First-principles data

Task: estimate the DFT-PBEsol result for a neutral Cu vacancy in CaPt3Cu2 (P6/mmm) (36-atom supercell, elemental reference states).
Answer: defect formation enthalpy ΔHf 1.09 eV

Q: What does DFT-r2SCAN give for a neutral Se vacancy (next to 1 Cd and 3 Zn) in Cd3Zn4Se7 (R3) (28-atom supercell, elemental reference states)?
A: The defect formation enthalpy ΔHf is 3.43 eV.

Task: estimate the PBEsol+SOC result for GdAu2In(110) (Fm-3m) (4.9 Å thin film).
Answer: surface formation energy 1.03 J/m2

Task: estimate the GAM result for AgIn5 (I4/mcm).
Answer: mean density of states in a window of roughly ±0.4 eV centred on EF 0.379 states/eV per atom